Calculated properties

a Co5Ni2Rh(100) slab (space group Pmmn) (10.1 Å thick) was studied in r2SCAN, where its calculated band gap equals 0.00 eV.
Within LDA, MoS5Se3W2Zr (space group Pm) is found to have a calculated band gap of 0.00 eV.
Within PBEsol, Cd2InNaS4 (space group I-42m) is found to have a calculated band gap of 1.43 eV.
Within HISS, the (010) surface of CdHgSe2 (space group Cm) (4.3 Å film) is found to have a calculated band gap of 2.55 eV.
Within HSE06, the (100) surface of Rb4GaI5 (space group I4) (11.2 Å film) is found to have a calculated band gap of 4.11 eV.
a Rh2RuZr3(10-10) slab (space group P-3m1) (15.9 Å thick) was studied in HSE06, where its calculated band gap equals 0.00 eV.
A free-standing 2D crystal of Cl2Sn (space group C2/m) (2 monolayers) was studied in HSE12, where its calculated band gap equals 3.65 eV. In the lab, bulk Cl2Sn (Pnma) shows a band gap of 3.9 eV.
BaLiNb2O6 (space group P4/mmm) was studied in PBEsol, where its calculated band gap equals 0.00 eV.
The (11-20) surface of InGa3PAs3 (space group R3m) (4.0 Å film) was studied in HSEsol+SOC, where its calculated band gap equals 2.27 eV.
Within HSE06, Cu3AgZn2Ge2Se8 (space group C2) is found to have a calculated band gap of 0.78 eV.
an Al12Ru(001) slab (space group Im-3) (11.2 Å thick) was studied in HSE06, where its calculated band gap equals 0.00 eV.
Within PBEsol, a CoGaY(10-10) slab (space group P-62m) (11.9 Å thick) is found to have a calculated band gap of 0.00 eV.
an Ir2Ti3W(101) slab (space group P4/mmm) (8.8 Å thick) was studied in HSE06, where its calculated band gap equals 0.00 eV.
Within HSE06, a GaHf2N(11-20) slab (space group R3m) (6.3 Å thick) is found to have a calculated band gap of 0.00 eV.
In4MnRh5 (space group P4/mmm) was studied in HSE03, where its calculated band gap equals 0.00 eV.
LiTiAlGa (space group Pmm2) was studied in HSE06, where its calculated band gap equals 0.00 eV.
InNa2RhSe4 (space group P2/m) was studied in PBEsol, where its calculated band gap equals 0.19 eV.
Within MS1, As4B2In3P (space group Imm2) is found to have a calculated band gap of 0.00 eV.
Within HISS, a PS3Tl(110) slab (space group Immm) (20.5 Å thick) (remark: doubtful: the k-points may have missed a band edge, or a crossing of bands) is found to have a calculated band gap of 3.39 eV.
Within HSE03, a Bi2Mg6Rh(10-10) slab (space group P-62m) (14.0 Å thick) is found to have a calculated band gap of 0.00 eV.
Within HSE06, a (010) thin film of CoFe3Mn (thickness ≈ 8 Å, indices referred to the ordered cell, Pd substituted for the outermost Mn) is found to have a calculated band gap of 0.00 eV.
Within HSE06, an Au6BiSn3(010) slab (space group Cmc21) (10.8 Å thick) is found to have a calculated band gap of 0.00 eV.
Within BLYP, a CaP4(010) slab (space group P21/c) (10.3 Å thick) is found to have a calculated band gap of 0.89 eV.
Within r2SCAN, PdSr2 (space group Pnma) is found to have a calculated band gap of 0.00 eV.
CdLi3Rb3S6Zn2 (space group F222) was studied in HSE06, where its calculated band gap equals 3.43 eV.
an ordered Ta0.5Nb0.5W(110) slab (space group Fm-3m) (11.3 Å thick) was studied in PBEsol, where its calculated band gap equals 0.00 eV.
Within HSE06, Ru2V3 (space group P4/mmm) is found to have a calculated band gap of 0.00 eV.
Within HISS, an O3Pb2(001) slab (space group P21/c) (14.4 Å thick) is found to have a calculated band gap of 2.35 eV.
Within vdW-DF2, a (10-10) thin film of B6MgSc2 (~14 Å slab cut parallel to {11-20} of the hexagonal parent structure, with Zr occupying the outermost Sc sites) is found to have a calculated band gap of 0.00 eV.
Within HSE03+SOC, the (010) surface of AuAsTe (space group Cm) (8.0 Å film) is found to have a calculated band gap of 0.00 eV.
The (010) surface of Cs2Ge3Te5 (space group C2/m) (8.7 Å film) was studied in r²SCAN+rVV10 (remark: doubtful: so small a gap may close between the k-points), where its calculated band gap equals 0.04 eV.
Within HISS+SOC, the (101) surface of HfTaGe (space group P4/nmm) (10.2 Å film) is found to have a calculated band gap of 0.00 eV.